DFT results

r²SCAN+rVV10 predicts that TiO2:Ta,N (rutile, 2 Ta_Ti + 2 N_O in 8 f.u.) (lowest arrangement found, stress-free, space group P1, the ideal rutile cell's axes a ≤ b) (remark: not checked against measurements; undoped rutile TiO2 comes out much too soft; includes local shifts around the defects) has an average Ti polar off-centering along a of 0.031 angstrom, an average polar displacement of Ti along b of 0.019 angstrom and a polar displacement parallel to c averaged over titanium sites of 0.048 angstrom.
r²SCAN+rVV10 gives perovskite SrTiO3 with 2 substitutional Al_Ti and 1 V_O in 8 formula units (lowest arrangement found, stress-free, space group Amm2, pseudocubic axes a ≤ b ≤ c) (remark: not checked against measurements; its symmetry isn't settled; omits the quantum motion that keeps real SrTiO3 non-polar; includes local shifts around the defects) an average Ti polar off-centering along a of 0.000 angstrom, an average polar displacement of Ti along b of 0.000 angstrom, a polar displacement parallel to c averaged over titanium sites of 0.000 angstrom and a P_ion (formal charges) of 0.1 μC/cm².
r²SCAN+rVV10 predicts that rutile TiO2 with 1 Al for Ti and 1 V for Ti in 8 formula units (lowest arrangement found, stress-free, space group P1, the ideal rutile cell's axes a ≤ b) (remark: not checked against measurements; undoped rutile TiO2 comes out much too soft; includes local shifts around the defects) has an average Ti polar off-centering along a of 0.015 angstrom, an average polar displacement of Ti along b of 0.016 angstrom and a polar displacement parallel to c averaged over titanium sites of 0.033 angstrom.
r²SCAN+rVV10 gives rutile TiO2 with 1 Sc for Ti and 1 Ta for Ti in 16 formula units (lowest arrangement found, stress-free, space group Fmm2, the ideal rutile cell's axes a ≤ b) (remark: not checked against measurements; functionals disagree on how polar it is; its symmetry isn't settled; undoped rutile TiO2 comes out much too soft; includes local shifts around the defects) an average Ti polar off-centering along a of 0.000 angstrom, an average polar displacement of Ti along b of 0.000 angstrom and a polar displacement parallel to c averaged over titanium sites of 0.018 angstrom.